Calculated properties

Formula	Symmetry	Method	Result
tetragonal InK$_2$CsBr$_4$	#139	LDA	single-crystal elastic constant C44 4.00 GPa; maximum zone-centre vibrational frequency of the computational cell 144.2 cm^-1; Voigt-Reuss-Hill Poisson ratio ν$_{VRH}$ 0.328; longitudinal wave velocity of the polycrystalline aggregate 3.038 km s⁻¹; isotropic aggregate V$_S$ 1.538 km s⁻¹; Debye temperature Θ$_D$ from the average sound velocity 156.9 K
trigonal GaBP$_2$	#156	PBEsol	single-crystal elastic constant C44 62.45 GPa; Voigt-Reuss-Hill Poisson ratio ν$_{VRH}$ 0.229; Vickers hardness (empirical model) 10.94 GPa; longitudinal wave velocity of the polycrystalline aggregate 7.372 km s⁻¹; isotropic aggregate V$_S$ 4.369 km s⁻¹; Debye temperature Θ$_D$ from the average sound velocity 576.8 K
hexagonal CuHf$_6$As$_2$	#189	PET-OMat-S (machine-learned potential)	single-crystal elastic constant C44 83.79 GPa; Voigt-Reuss-Hill Poisson ratio ν$_{VRH}$ 0.279; longitudinal wave velocity of the polycrystalline aggregate 4.237 km s⁻¹; isotropic aggregate V$_S$ 2.347 km s⁻¹; Debye temperature Θ$_D$ from the average sound velocity 291.1 K
tetragonal ordered Rb$_{0.5}$K$_{0.5}$MgSb	#99	r2SCAN	single-crystal elastic constant C44 10.10 GPa; Voigt-Reuss-Hill Poisson ratio ν$_{VRH}$ 0.242; longitudinal wave velocity of the polycrystalline aggregate 3.514 km s⁻¹; isotropic aggregate V$_S$ 2.049 km s⁻¹; Debye temperature Θ$_D$ from the average sound velocity 210.6 K